Calculated properties

a shorted capacitor of wurtzite Al0.75Sc0.25N (0001) between B-ended TiB2(0001) electrodes, 8 cation planes thick, ordered alloy with zigzag chains of the rarer cation, AlB2-type TiB2 strained to fit the film, abrupt single-domain model | r2SCAN+rVV10 (remark: not checked against measurements) | average out-of-plane polar cation–anion displacement in the bulk: 0.55 Å
shorted thin-film capacitor of wurtzite-structured Al$_{0.67}$Sc$_{0.33}$N(0001) with Ru-terminated RuAl(001) as top and bottom electrodes, thickness 8 cation layers, zigzag-chain ordering of the minority cation, RuAl in the CsCl structure strained to the film's in-plane lattice, single domain, abrupt interfaces | r2SCAN+rVV10 (remark: not checked against measurements) | average out-of-plane polar cation–anion displacement in the bulk: 0.50 Å
slab of Pca2_1 Hf$_{0.5}$Zr$_{0.5}$O$_{2}$(111) in contact on both sides with the N face of short-circuited VN(111) electrodes, film thickness 6 cation planes, ordered cation arrangement, misfit strain taken up by rock-salt VN, sharp interfaces, no domain walls, P measured from cubic fluorite | r2SCAN+rVV10 (remark: not checked against measurements) | average out-of-plane polar cation–anion displacement in the bulk: 0.17 Å
wurtzite AlN(0001) thin-film capacitor with its top and bottom Au(111) electrodes shorted together, 8 cation planes in the film, lattice mismatch taken up by straining the fcc gold, sharp-interface monodomain model | r2SCAN+rVV10 (remark: not checked against measurements) | average out-of-plane polar cation–anion displacement in the bulk: 0.59 Å
MFM capacitor of tetragonal (P4mm) KNbO$_{3}$ (001) with its TiC(001) top and bottom electrodes shorted, 17 cation planes thick, ending in KO, rock-salt TiC strained to fit the film, abrupt single-domain model | r2SCAN+rVV10 (remark: not checked against measurements) | average out-of-plane polar cation–anion displacement in the bulk: 0.14 Å
wurtzite Al$_{0.67}$Sc$_{0.33}$N(0001) capacitor with B-terminated TiB$_{2}$(0001) electrodes under short-circuit boundary conditions, thickness 8 cation layers, zigzag-chain ordering of the minority cation, TiB$_{2}$ in the AlB$_{2}$ structure strained to the film's in-plane lattice, single domain, abrupt interfaces | r2SCAN+rVV10 (remark: not checked against measurements) | average out-of-plane polar cation–anion displacement in the bulk: 0.50 Å
shorted metal-insulator-metal capacitor with MoSi$_{2}$(110) electrodes and a wurtzite AlN(0001) dielectric, 8 cation planes thick, tetragonal MoSi2 strained to fit the film, abrupt single-domain model | r2SCAN+rVV10 (remark: not checked against measurements) | average out-of-plane polar cation–anion displacement in the bulk: 0.59 Å
a shorted capacitor of polar (Pca21) HfO2 (001) between Si-ended CoSi2(001) electrodes, 8 cation planes thick, fluorite-type CoSi2 strained to fit the film, abrupt single-domain model, polarization counted from cubic fluorite | r2SCAN+rVV10 (remark: not checked against measurements) | average out-of-plane polar cation–anion displacement in the bulk: 0.29 Å